Calculations on the (100) face of YCuSTe [P2$_{1}$/c] (12.4 Å slab) with HSE06 yield a valence band maximum below the vacuum level of 4.7 eV.

With HSE06, we obtain for the (11-20) face of KNaGe$_{2}$As$_{2}$ [P3m1] (5.7 Å slab) a valence band maximum below the vacuum level of 3.6 eV.

With LDA, we obtain for the (010) face of CuCd$_{2}$GaS$_{4}$ [Cm] (5.8 Å slab) a valence band maximum below the vacuum level of 5.2 eV.

With PBEsol, we obtain for the (110) face of Sc$_{2}$InAlN$_{4}$ [P4mm] (11.1 Å slab) a valence band maximum below the vacuum level of 4.0 eV.

Calculations on the (100) face of InAlS$_{2}$ [C2] (20.0 Å slab) with WC yield a valence band maximum below the vacuum level of 4.7 eV.

With TM, we obtain for the (100) face of Cd$_{4}$HgS$_{3}$Se$_{2}$ [Imm2] (8.4 Å slab) a valence band maximum below the vacuum level of 5.8 eV.

Calculations on the (110) surface of Pb2HgO2Cl2 [C2/m] (7.3 Å film) with PBEsol yield a valence band maximum below the vacuum level of 6.8 eV.

Calculations on a 2D form of NbS$_{2}$H [R3m] (2 ML) with mTASK yield a valence band maximum below the vacuum level of 6.6 eV.

With PBEsol, we obtain for the (11-20) surface of HgZn3S4 [P3m1] (3.9 Å film) a valence band maximum below the vacuum level of 6.0 eV.

Calculations on the (100) face of BaCaTe$_{4}$ [P4/nbm] (6.9 Å slab) with HSE06 yield a valence band maximum below the vacuum level of 5.5 eV.

Calculations on the (010) face of PbCuF$_{4}$ [C2/m] (11.5 Å slab) with PBEsol yield a valence band maximum below the vacuum level of 7.0 eV.

Calculations on the (11-20) face of NaGaSi [P6$_{3}$/mmc] (6.1 Å slab) with HISS yield a valence band maximum below the vacuum level of 4.3 eV.

With HISS, we obtain for a 2D form of Bi$_{2}$Sb$_{4}$S$_{4}$Te$_{5}$ (remark: doubtful) a valence band maximum below the vacuum level of 5.6 eV.

With HSE06, we obtain for a 2D form of ZrTiSnS$_{6}$ a valence band maximum below the vacuum level of 7.1 eV.

With HSE06, we obtain for a 2D form of Cu$_{2}$ZrS$_{3}$ a valence band maximum below the vacuum level of 6.0 eV.

With PBEsol, we obtain for the (110) face of BaGeP$_{2}$ [I-42d] (10.2 Å slab) a valence band maximum below the vacuum level of 4.2 eV.